Formula & Space group & Theory & Remark & Result \\
\hline
trigonal CuTe & P3m1 & r²SCAN+rVV10 & - & shear modulus G 11 GPa; tensile modulus 30 GPa \\
trigonal MgNi$_2$Si$_2$ & P$\bar{3}$m1 & hybrid DFT (HSE06) & - & calculated VBM–CBM gap 0.0 eV \\
triclinic Sr$_8$ZrTi$_6$TeO$_{24}$ & P$\bar{1}$ & r²SCANh & - & E$_f$ -3.3 eV per atom \\
Tl2MoO6 & P321 & hybrid DFT (HSE06) & - & calculated VBM–CBM gap 2.5 eV \\
Al2GeSe & R-3m & DFT (r2SCAN) & - & cell volume per atom 25 Å³/atom \\
rocksalt ThC & - & DFT (PBEsol) & - & magnetization M 0.0 μB/atom \\
Cs2NaCrF6 & Fm-3m & r²SCAN+U & - & shear modulus G 21 GPa; tensile modulus 55 GPa \\
monoclinic CaAg$_2$MgF$_6$ & P2$_1$/c & r²SCAN+rVV10 & - & cell volume per atom 13 Å³/atom \\
C49 TiSi$_2$ & - & RPBE & - & hydrogen adsorption energy calculated with the RPBE functional -0.15 eV \\
orthorhombic K$_2$AgP & Cmcm & hybrid DFT (HSE06) & - & calculated VBM–CBM gap 1.8 eV \\
rhombohedral V$_3$TcO$_6$ & R3 & r²SCAN+U & - & magnetization M 0.0 μB/atom \\
triclinic NaBa$_8$Sr$_6$Gd(O$_2$)$_{16}$ & P1 & DFT (r2SCAN) & the magnetic order is undecided & magnetization M 0.1 μB/atom \\